Formula  Symmetry  Method  G [GPa]  Young modulus [GPa]
GdWN3  Pna21  DFT-r2SCAN  79  209
ThPd₅Cd₂  I4/mmm, #139  DFT-r2SCAN  45  122
K₂Na₆Mg₇ZnH₂₄  R-3, #148  DFT-r2SCAN  30  73
MnTi₇O₁₆  P-1, #2  DFT-r2SCAN  99  260
La₅Zn₃P₃O₅Br₂  P4/nmm, #129  r2SCAN+rVV10  40  98
Ag8InAl6TcF32  P-1  DFT-r2SCAN  20  54
BiInSn₆Te₈  Pm, #6  DFT-r2SCAN  19  46
GdAg₇Mn₇InF₄₈  P1, #1  r2SCAN+U  14  37
Ti₆Hg₂PbC₃  P6₃/mmc, #194  DFT-r2SCAN  84  210
CoPt₈  Immm, #71  DFT-r2SCAN  83  224
Ca₇PbO₈  Fm-3m, #225  DFT-r2SCAN  73  180
Zn₈FeGa₃O₉N₃  P1, #1  DFT-r2SCAN  53  142
Ta₂Co₃Ru  P6₃/mmc, #194  DFT-r2SCAN  66  180
MnCo₃Si₆  Immm, #71  DFT-r2SCAN  119  303
BiAsO₄  C2/c, #15  r2SCAN+rVV10  86  216
RbInMo₈O₁₆  P-1, #2  DFT-r2SCAN  41  105
BiZnO2Cl  P4mm  r2SCAN+D4  25  67
YCuO3  Pbcm  r2SCAN+U  68  175
Ti2Ru2Pt2Al  I4/mmm  DFT-r2SCAN  75  203
Be₂BPN₄  I-4, #82  DFT-PBEsol  226  530
Y₂Pd₅Si₂  P4/mmm, #123  DFT-r2SCAN  57  150
Ca₇YCu₆O₁₂Cl₄  Amm2, #38  r2SCAN+rVV10  55  138
Ti₄WGe₅Sb₅  Fmmm, #69  DFT-r2SCAN  46  118
Cs₄ZnSe₄  P2₁/m, #11  r2SCAN+rVV10  5  13
FeNi₃  C2/m, #12  DFT-r2SCAN  100  259
Ag2NiSiSe4  P1  r2SCAN+rVV10  13  36
testibiopalladite (PdSbTe)  -  DFT-r2SCAN  36  94
HAsO₃  C2/c, #15  r2SCAN+D4  37  95
WReOs₂  Cmcm, #63  DFT-r2SCAN  197  505
Li₄MoO₅  C2/c, #15  r2SCAN+U  42  106
Ti₂Mn₃Ge  P6₃/mmc, #194  DFT-r2SCAN  92  209
Ga₉Ge₂BiAs₆  Imm2, #44  DFT-r2SCAN  35  88